According to r2SCAN ΔSCF on r2SCAN+rVV10 geometries, a C atom (in a molecule with no bond to the surface; bonded to 3 H and N; one of 6 alike) of intact adsorbed ZrCp(NMe2)3 on (101) surface of α-cristobalite SiO₂ with a single-silanol density of 4.9 nm⁻² (surface coverage 0.61 nm⁻²) (remark: not checked against measurements; at best metastable, as a reacted form is lower) has a core-level C 1s binding-energy shift (relative to C bonded to 3 H and N in gaseous ZrCp(NMe2)3) of 0.08 eV, an initial-state part of the C 1s shift (relative to C bonded to 3 H and N in gaseous ZrCp(NMe2)3) of 0.93 eV and a final-state (screening) part of the C 1s shift (relative to C bonded to 3 H and N in gaseous ZrCp(NMe2)3) of -0.85 eV. At the r2SCAN+rVV10 level, the etch step (*As)2(*AsF)GaF → the surface without it + GaF(g) (GaF leaving; once the site has reacted with 1 F2) on clean GaAs(110) surface (lateral cell size: 1.35 nm²) (remark: a structure isn't fully relaxed; it's only for a move to another site; the saddle may be that of another motion) shows a Ga-As distance at the transition state (a bond that the reaction breaks, shortest of 3) of 2.97 Å and a Ga-As distance at the transition state (a bond that the reaction breaks, longest of 3) of 5.33 Å. According to LC-ωPBE-D3(BJ)/SMD//B3LYP-D4, the aqueous cleavage of the Ge-S bond of Ge(OH)3-SGeH3 (a cluster model of sulfur-passivated germanium) by HF (3 further explicit waters, etchant at 1 mol/L, associative path) (remark: this method missed its lab check) has a Gibbs energy barrier at 25 °C (largest rise from the reactants or any minimum reached first) of 70.2 kJ/mol and a log10 of the Eyring rate per bond in s⁻¹ (25 °C, 1 mol/L of etchant) of 0.5. According to GGA-PBEsol, polar orthorhombic HfO₂ (space group 29) with cation-site Y at 6.25% and compensating O vacancies on 1.56% of the O sublattice (+1% biaxially strained (001) film, disorder represented by a single Hf₃₀Y₂O₆₃ SQS, concerted polarization flip along the tetragonal pathway) (remark: the same calculation in r2SCAN+rVV10 missed its lab check; the tetragonal structure is no minimum here, so the path may pass by others; real films switch at far lower fields) has an intrinsic coercive field from the path's steepest slope (forward) of 13.7 MV/cm and an intrinsic coercive field from the path's steepest slope (backward) of 12.2 MV/cm. According to optB88-vdW//rev-vdW-DF2, the reaction Mo(N(CH3)2)4* → Mo(CH3NCH2)(N(CH3)2)3* + H* on Mo(321) precovered with 5.4 Al per nm² (1.67 nm² cell) (remark: the same calculation in rev-vdW-DF2 missed its lab check on clean surfaces' barriers; the clean surface was searched harder than the layer) has an energy of the transition state less that on the clean surface, both relative to the gas of 1.26 eV. At the HISS level, a silicon monovacancy near the interface of Al₂O₃ with the (001) face of silicon (8.6 Å into the Si from interface 2, the lower (001) face of Si against Al2O3, at a site bonded to 4 Si, Fermi level at the VBM of Si, against Si) (remark: one site in one model; not checked against measurements) shows a formation energy (charge +1) of 4.32 eV and a formation energy (charge -1) of 5.66 eV. According to r²SCAN, the Ga–vacancy complex (GaZn–VZn) in indium gallium zinc oxide [P2/m] (ordered-cation model, N↑ − N↓ equivalent to 1 μB at q = 0 and 0 μB at q = -1) (remark: one charge is never the lowest (negative U); this method missed its lab check) has a transition level above valence band (0/-1) of 0.12 eV and a transition level below conduction band (0/-1) of 1.67 eV. At the DD-PBE0 on HSE06 geometries level, Be on Ga's site next to a vacancy of Ga in beta-Ga2O3 [C2/m] (charge -1, spin 1/2, on the Ga site with 4 O at a mean 1.84 Å and the Ga site with 6 O at a mean 2.00 Å, about C1 symmetry, nucleus: Ga with 4 O at 1.80 to 1.97 Å, 2.78 Å from the atom with the most spin) (remark: this charge is never the stable one; the ground state is unsure; the isotropic part lacks core polarization) shows an isotropic ⁶⁹Ga hyperfine coupling a of -42.1 MHz and an axial ⁶⁹Ga hyperfine coupling b (A∥ = a + 2b) of 1.77 MHz. At the HSE level, Pd on Zr's site in monoclinic ZrO2 [P21/c] (charge -1, spin 1/2, about C1 symmetry, nucleus: O with 1 Pd at 1.97 Å and 2 Zr at 2.03 to 2.13 Å, 1.97 Å from the atom with the most spin) shows a principal ¹⁷O hyperfine value (smallest in size) of -9.61 MHz, a principal ¹⁷O hyperfine value (middle in size) of -9.97 MHz, a principal ¹⁷O hyperfine value (largest in size) of -20.3 MHz and a core-polarization part of the isotropic ¹⁷O hyperfine coupling of 2.14 MHz. According to r2SCAN+rVV10//rev-vdW-DF2, Al(CH₃)₂Cl on Al/Rh-terminated RhAl(110) with 3.0 preadsorbed PF₃ per nm² (periodic surface cell of 1.01 square nanometres) (remark: the same calculation in rev-vdW-DF2 missed its lab check on clean surfaces) has an adsorption energy (negative if bound) of -1.72 eV and a change in adsorption energy from the clean surface (positive if weaker) of 0.14 eV. According to rev-vdW-DF2, Ir-substituted Rh(110) (one host atom replaced in the top layer) has a height of Ir above the clean surface's top atoms of -0.04 Å, a displacement of Ir from the lattice site of 0.04 Å, a distance from Ir to the nearest Rh of 2.57 Å, a Bader charge of Ir of -0.15 e and a largest displacement of a host atom of 0.04 Å. At the r2SCAN+rVV10 level, one N2 molecule in amorphous GeSe2 (at one cell's bottleneck, centred 2.4 Å from the nearest atom of the undisturbed glass, closest contact N to Se 2.90 Å, at the transition state) (remark: a learned potential made the glass; the top is approximate, as no saddle converged) shows a Bader charge of the molecule of -0.10 e, a bond length in the molecule of 1.115 Å, a largest displacement of an atom of the glass of 1.17 Å and a strain energy of the glass of 0.65 eV. According to harmonic transition-state theory on optB88-vdW//rev-vdW-DF2, the reaction Ni(EtCp)2* → Ni(cyclo[C(CHCH3)CHCHCHCH])(EtCp)* + H* on Ni/Si-terminated NiSi(111) precovered with 1.3 (EtCp) per nm² (periodic surface cell of 1.54 square nanometres) (remark: the same calculation in rev-vdW-DF2 missed its lab check on clean surfaces' barriers) has a log10 of the forward rate constant in s⁻¹ (200 °C) of 6.3, a log10 of the forward rate constant in s⁻¹ (300 °C) of 7.6, a log10 of the forward rate constant in s⁻¹ (400 °C) of 8.6 and a log10 of the backward rate constant in s⁻¹ (300 °C, per site at unit coverages) of -2.6. At the GGA-PBEsol level, an isolated 0.68 nm thick (111) slab of platinum [Fm3̄m] (3-atomic-layer slab, ordered H adsorption on the top side at a coverage of 7.5 × 10¹⁴ atoms/cm², conduction along [101̄] at 300 K) (remark: not checked against measurements) shows a ballistic conductance per width (Fermi level shifted by -0.2 eV) of 12.9 G₀/nm, a ballistic conductance per width (Fermi level shifted by -0.1 eV) of 13.3 G₀/nm, a ballistic conductance per width (Fermi level shifted by +0.1 eV) of 12.9 G₀/nm and a ballistic conductance per width (Fermi level shifted by +0.2 eV) of 11.9 G₀/nm. According to r2SCAN+rVV10, the reaction F* + H* → HF(g) (recombinative desorption) at the two atoms of one dimer (Si-F and Si-H) on otherwise Cl-terminated Si(001)-(2×1) (computational cell spanning 2.36 nm^2) (remark: its k-points omit Γ, so the gap may be too wide) has a highest occupied level of the slab (before the step, relative to vacuum) of -6.35 eV, a lowest unoccupied level of the slab (before the step, relative to vacuum) of -4.51 eV, a highest occupied level of the slab (after the step, with any gaseous product gone, relative to vacuum) of -6.06 eV and a lowest unoccupied level of the slab (after the step, with any gaseous product gone, relative to vacuum) of -4.90 eV. According to HSE06 ΔSCF on r2SCAN geometries, the N–Sr complex (NO–SrHf) in hafnium zirconate [Pc] (polar orthorhombic phase, Hf and Zr in alternate (001) planes, charge +1, on the O site with 2 Hf at 2.04 to 2.13 Å and 1 Zr at 2.17 Å, atom: Sr with 7 O at 2.27 to 2.81 Å and 1 N at 2.41 Å, part of the defect) (remark: such values missed their lab check, which had only other elements) has a core-level Sr 3d binding-energy shift (relative to Sr on Hf's site at charge -2) of 1.25 eV. At the GGA-PBEsol level, the band of the La-O stretch of O bonded to La and Mo (mixed with the antisymmetric La-O stretch of O bonded to three La and Mo; the lower in wavenumber of 2 such; 2 modes per cell) at the reacting site after the step MoO2Cl2 → MoO2Cl* + Cl* on adsorbate-free hexagonal La₂O₃(0001) (slab model with a cell area of 1.2 nm²) (remark: such values missed their lab check in r2SCAN+rVV10; the product may have lower forms) shows a harmonic wavenumber (intensity-weighted mean) of 326 cm-1. According to HSE, a Si vacancy near the interface of HfO2 on Si(001) (4.6 Å into the Si from interface 2, the lower (001) face of Si against HfO2, at a site bonded to 4 Si) (remark: one site in one model; this method missed its lab check) has an isotropic Si-29 hyperfine coupling of the atom with the most spin (charge state +1) of -261.6 MHz. According to binary-encounter-Bethe (BEB) theory on Hartree-Fock orbitals with an ωB97M-V threshold, gaseous PMe2(OiPr) (name: isopropoxydimethylphosphine) (remark: this method missed its lab check) has a peak total electron-impact ionization cross section of 18.4 Å². At the HSE06 on r2SCAN geometries level, a Ga atom (bonded to 4 O at 1.81 to 1.88 Å) in amorphous 2:1:3 indium-gallium-zinc oxide (pristine, quenched model 7) (remark: such values missed their lab check; a learned potential made the glass) shows a quadrupole coupling C_Q of ⁷¹Ga of -16.3 MHz. According to r²SCAN, the interstitial-substitutional O-S pair (S on the Ru site) in elemental ruthenium [P6₃/mmc] (96-site supercell, pair distance 2.11 Å, no shared host neighbors, O coordinated to 3 Ru) (remark: not checked against measurements; the interaction reaches far, so further shells and periodic images may matter) has a binding energy (positive if they attract) of 1.213 eV. At the r2SCAN+rVV10 level, SiH2Cl2 adsorbed on bare rutile GeO2(110) (coverage 0.93 per nm², intact) (remark: not checked against measurements; depends on the slab's thickness; at best metastable, as a reacted form is lower in r2SCAN+rVV10) shows an adsorption energy (negative if bound) of -0.85 eV. At the HSE level, Rh on a lattice site (RhC) in diamond (carbon) (charge 0, spin 1/2, about C3v symmetry, nucleus: C with 4 C at 1.52 to 1.55 Å, 5.44 Å from the atom with the most spin, mean of 3 alike) shows an isotropic ¹³C hyperfine coupling a of 11.0 MHz, an axial ¹³C hyperfine coupling b (A∥ = a + 2b) of 1.12 MHz, a net spin on the atom (in its Voronoi cell) of 0.009 electrons, a net s spin on the atom (in its PAW sphere) of 0.001 electrons and a net p spin on the atom (in its PAW sphere) of 0.005 electrons. At the r2SCAN+rVV10 level, a bilayer of WSiGeN4 (N-Ge-N-W-N-Si-N from the bottom) on WSi2N4 in AbBcBbA AcCbCcA stacking (sites lettered from the bottom, anions in capitals, strained to a common lattice) (remark: not checked against measurements) shows an energy relative to AbBcBbA BaAcAaB stacking of 85.86 meV per unit cell, an interlayer spacing between the facing atomic planes of 3.440 Å and an electrostatic potential step (vacuum above minus below) of 545.5 mV. According to r²SCAN, the O vacancy at the threading mixed (a+c) dislocation in ZnO [P63mc] (Burgers vector 1/3⟨11-23⟩, line along [0001], glide plane (1-100), lowest core structure found, one defect per 10.4 Å of line) has a distance of its best site from the core's centre (charge +2) of 3.1 Å and an excess Voronoi volume of its best site in the clean core (charge +2) of -0.3 %. According to r²SCAN, an O atom (bonded to 1 Ga and 3 Zn; 3.37 Å from the defect) at interstitial H (charge +1; as a hydroxyl; nearest metals Zn at 2.5 Å, Zn at 2.5 Å, Zn at 2.6 Å, Zn at 2.8 Å and Zn at 2.9 Å) in gallium zinc oxide (amorphous, 1 Ga per 5 Zn) (remark: not checked against measurements; a learned potential made the glass; includes a lasting rearrangement of the glass; without the cell's charged background, about 0.2 eV higher per unit of positive charge; with the core hole its sign may differ) has an initial-state O 1s binding-energy shift (relative to its element's mean in the defect-free film) of 0.75 eV and an initial-state O 1s binding-energy shift (relative to the same atom without the defect) of 0.63 eV. According to r2SCAN ΔSCF, an O atom (neighbours Ga at 1.85 Å (which has 4 O), In at 2.10 Å (5 O), In at 2.16 Å (5 O)) in amorphous In-Ga oxide (In:Ga = 1:2) (defect-free, quenched sample 5) (remark: not checked against measurements; a learned potential made the glass) has a core-level O 1s binding-energy shift (relative to its element's mean in the defect-free film) of 0.24 eV. At the RPBE level, Fe at the coincidence interface of Ru(0001) with Ti-terminated TiN(111) (one solute atom per 1.01 nm², matched at 16:13 surface cells, rotated by 13.9°, TiN strained by 0.3% and 0.3%) (remark: the same calculation in r2SCAN missed its lab check; an idealized interface, with no sites tried inside the TiN; the conductor would break within itself first) shows a Rice-Wang change in the work of separation per solute atom (negative if embrittling) (solute on the Ru fracture surface) of -0.12 eV. At the PBE0-D3(BJ)//ωB97X-D3(BJ) level, the pre-reaction complex of the gas-phase protolysis TaBr₅ + CH₃CH(CH₃)OH → Ta(CH₃CH(CH₃)O)Br₄ + HBr (multiplicity = 1) (remark: not checked against measurements) shows an enthalpy at 298 K relative to the separated reactants of -89.2 kJ/mol. According to r²SCAN, the (0001) AuSn surface [P6₃/mmc] (NiAs-type structure, 16.8 Å slab relaxed in a 1×1 surface cell, cleaved between planes 1.40 Å apart, Sn-terminated on one side and Au-terminated on the other, on the Au-terminated face, for the Au atom 0.85 Å below the topmost atom) (remark: the clean faces are a reconstruction, which may need heat to form) has an outward displacement from the bulk site of -1.41 Å, a lateral displacement from the bulk site of 2.52 Å, a Bader charge of -0.72 e and a shortest Au-Sn distance of 2.657 Å. According to r2SCAN+rVV10, the removal of one surface atom as H2O(g) on initially bare (111)-oriented Cu₂O after a surface uptake of 9.7 × 10¹⁴ HBr/cm² (in-plane supercell area: 1.24 nm2) (remark: not checked against measurements; a rebuilt layer, which a real surface needn't reach; an upper bound) has a removal energy (at the easiest site found, with any ligands taken from the surface) of 0.81 eV. At the PBEsol ΔSCF on r2SCAN+rVV10 geometries level, a C atom (bonded to 3 H and C; one of 2 alike) of intact adsorbed acetylacetone (enol) on clean Pd(111) surface (surface coverage 0.95 nm⁻²) (remark: its lab check passed, but had no case like this) shows a core-level C 1s binding energy (from the Fermi level, calibrated to one measured line) of 284.22 eV.